r2SCAN+rVV10 gives a ScAlN<sub>2</sub>(010) [wurtzite (10-10)]/monoclinic BiVO<sub>4</sub>(010) junction a work of interfacial separation of 1.98 J/m2, a shortest interfacial contact distance of 2.06 Å and an interfacial dipole of -2.53 eV. r2SCAN+rVV10 with HSE06 band edges predicts that YF<sub>3</sub>(010)/CuGaSe<sub>2</sub>(110) has a hole barrier from YF<sub>3</sub> into CuGaSe<sub>2</sub> of -5.43 eV and an electron barrier from CuGaSe<sub>2</sub> into YF<sub>3</sub> of 3.52 eV. r2SCAN+rVV10 with HSE06 band edges predicts that Pm-3m ScAl3(100) on Fm-3m HgF2(110), fit 3 (remark: this method failed a lab check: a barrier's change between two metals on one substrate) has an electron barrier height of -0.329 eV and a hole barrier height of 2.81 eV. r2SCAN+rVV10 predicts that P63/mmc Mg(0001) on R-3m KPrO2(0001) has a shortest interfacial contact distance of 3.73 Å and an interfacial dipole of 2.03 eV. r2SCAN+rVV10 gives a Zr<sub>2</sub>Se(010)/YVO<sub>4</sub>(100) junction (remark: this method failed a lab check: work of separation) a work of interfacial separation of 2.35 J/m2. r²SCAN gives Nb<sub>2</sub>V(100) surface (I4/mmm) a surface energy per unit area of 2.35 J/m2. r2SCAN+D4 gives YBiTe<sub>3</sub> (R3m) a calculated E<sub>gap</sub> of 1.31 eV. r2SCAN+rVV10 gives a HfS<sub>2</sub>(0001)/Rb<sub>2</sub>HgO<sub>2</sub>(101) junction a work of interfacial separation of 0.264 J/m2, a shortest interfacial contact distance of 3.17 Å and an interfacial dipole of 2.03 eV. r2SCAN+rVV10 predicts that an YSi(001)/K<sub>2</sub>Pt(110) junction has a shortest interfacial contact distance of 2.40 Å and an interfacial dipole of 1.05 eV. r2SCAN+rVV10 gives a cubic C(100)/TeO<sub>3</sub>(01-12) junction a work of interfacial separation of 2.45 J/m2, a shortest interfacial contact distance of 1.35 Å and an interfacial dipole of -3.81 eV. r2SCAN+rVV10 gives R-3m CuGaO2(01-12) on Ima2 Sr2In2O5(100) a shortest interfacial contact distance of 1.86 Å. r2SCAN+rVV10 with HSE06 band edges gives Fd-3m YPt2(100) on Fm-3m BaO(100) (remark: this method failed a lab check: a barrier's change between two metals on one substrate) an electron barrier height of 0.233 eV and a hole barrier height of 2.99 eV. r2SCAN+rVV10 gives a monoclinic MoO<sub>2</sub>(010)/Li<sub>2</sub>O(111) junction (remark: this method failed a lab check: work of separation) a work of interfacial separation of 0.538 J/m2. r²SCAN gives a film of AuLu on amorphous Al<sub>2</sub>O<sub>3</sub> (remark: a learned potential made the glass; this method failed a lab check: effective work function on HfO₂) an effective work function of 3.42 eV. r2SCAN with HSE06 band edges gives the TaN/AlGaAs<sub>2</sub>(110) interface (remark: this method failed a lab check: a barrier's change between two contacts on one III–V crystal; this method failed a lab check: a barrier's change between two nitrides or other such compounds on Si or Ge) an electron barrier height of 0.513 eV and a hole barrier height of 1.23 eV. a dielectric-dependent hybrid + SOC gives the Ba<sub>0.5</sub>Pb<sub>0.5</sub>ZrO<sub>3</sub>/LaAl<sub>0.25</sub>Sc<sub>0.75</sub>O<sub>3</sub> heterojunction, strained to Ba<sub>0.5</sub>Pb<sub>0.5</sub>Hf<sub>0.5</sub>Ti<sub>0.5</sub>O<sub>3</sub> (001) a hole barrier from Ba<sub>0.5</sub>Pb<sub>0.5</sub>ZrO<sub>3</sub> into LaAl<sub>0.25</sub>Sc<sub>0.75</sub>O<sub>3</sub> of 0.544 eV, a calculated E<sub>g</sub>(Ba<sub>0.5</sub>Pb<sub>0.5</sub>ZrO<sub>3</sub>) of 4.04 eV and a calculated E<sub>g</sub>(LaAl<sub>0.25</sub>Sc<sub>0.75</sub>O<sub>3</sub>) of 6.22 eV. r2SCAN+rVV10 gives a Re(0001)/tetragonal GeO<sub>2</sub>(100) junction, coincidence cell 3 a shortest interfacial contact distance of 1.98 Å and an interfacial dipole of -0.742 eV. r2SCAN+rVV10 with HSE06 band edges gives a Mo<sub>3</sub>Ga(100)/Ba<sub>2</sub>OTe(001) stack (remark: this method failed a lab check: a barrier's change between two metals on one substrate) an electron barrier height of 0.282 eV and a hole barrier height of 2.13 eV. r2SCAN+rVV10 gives Fm-3m TaN(100) on Fm-3m Na2Se(111), fit 2 (remark: this method failed a lab check: work of separation) a work of interfacial separation of 0.513 J/m2. r2SCAN+rVV10 predicts that a film of Co(0001) on TiO2-terminated BaTiO<sub>3</sub>(001) (remark: this method failed a lab check: a work of adhesion's change between two substrates) has a work of separation (WoS) of 1.71 J/m2, a work of adhesion (capped at twice the metal surface energy) of 1.71 J/m2 and a Young's contact angle of 109 deg. r2SCAN+rVV10 gives an Al(111)/FeNi<sub>3</sub>(111) junction a work of interfacial separation of 3.74 J/m2, a shortest interfacial contact distance of 2.31 Å and a contact potential difference Φ(Al) − Φ(FeNi<sub>3</sub>) of -0.999 eV. r2SCAN+rVV10 with HSE06 band edges predicts that R-3m RbPrSe2(0001) on P63/mmc WSe2(0001) (remark: 4f levels left out) has a hole barrier from RbPrSe<sub>2</sub> into WSe<sub>2</sub> of 1.07 eV and an electron barrier from WSe<sub>2</sub> into RbPrSe<sub>2</sub> of 2.17 eV. r2SCAN+rVV10 with HSE06 band edges gives R-3m KErTe2(0001) on P63mc CdSe(0001)A (remark: 4f levels left out) a hole barrier from KErTe<sub>2</sub> into CdSe of 0.965 eV and an electron barrier from CdSe into KErTe<sub>2</sub> of 1.15 eV. r2SCAN+rVV10 predicts that R-3m RbNdSe2(10-11) on Fd-3m Si(111), fit 3 has a shortest interfacial contact distance of 2.36 Å.